Simulation summary

clean Ru(0001) surface, reaction SiMe3(NEt2) → C7H18NSi* + H* (by C-H scission; SiMe3(NEt2) = (diethylamino)trimethylsilane), lateral cell area: 1.01 nm²
functional: r²SCAN+rVV10
d_TS(C–H) of the bond cleaved in the reaction: 1.43 Å
lower limit of the transition-state imaginary frequency: 858 cm⁻¹
zero-point vibrational energy (ZPVE) correction to the transition-state energy vs separated reactants: -0.19 eV

InP(001)-(2×2), H-covered, reaction Zn(C2H5)2(g) + H* → ZnC2H5* + C2H6(g) (exchange with a surface group; the molecule's C atom bonds to the surface group's H atom, and the rest of the molecule stays on the surface) at a surface P atom, each dimer carrying one hydrogen atom, supercell area 1.39 nm²
functional: r²SCAN+rVV10
R(C-H) in the transition-state geometry, new bond: 1.58 Å
d(Zn–C) at the TS (bond cleaved): 2.12 Å
d(P–H) at the TS (bond cleaved): 1.69 Å
lower bound on the TS imaginary frequency: 1040 cm⁻¹

bare Pt(111), reaction HfCp2Me2 → C12H15Hf* + H* (by C-H scission; HfCp2Me2 = bis(cyclopentadienyl)dimethylhafnium), 1.07 nm² cell
functional: r²SCAN+rVV10
remark: its electronic state is in doubt
d_TS(C–H) of the bond cleaved in the reaction: 1.45 Å
lower limit of the transition-state imaginary frequency: 882 cm⁻¹
zero-point vibrational energy (ZPVE) correction to the transition-state energy vs separated reactants: -0.08 eV

bare W(110), reaction EtOH → C2H5O* + H* (by C-H scission; EtOH = ethanol), 1.13 nm² cell
functional: r²SCAN+rVV10
d_TS(C–H) of the bond cleaved in the reaction: 1.49 Å
lower limit of the transition-state imaginary frequency: 1076 cm⁻¹